Compound  Case  Functional  Remark  Projectile kinetic energy at 0.8 fs [eV]  Projectile kinetic energy at 5 fs [eV]  Projectile kinetic energy at 9.2 fs [eV]  Projectile kinetic energy at 13.5 fs [eV]  Projectile kinetic energy at 17.9 fs [eV]  Projectile kinetic energy at 22.5 fs [eV]
H-passivated Si(111) (one H per top Si) after 7.8 per nm² of H-to-Cl exchange  one impact of a neutral 50 eV Ar atom, perpendicular incidence, path 1.72 Å from Cl lying 2.1 Å above the top and 1.72 Å from Si lying at the top itself, slab temperature 0 K, depths referenced to the highest host atom, positive downward  r2SCAN molecular dynamics  one trajectory, not a mean  50.02  49.96  49.37  46.91  42.12  39.32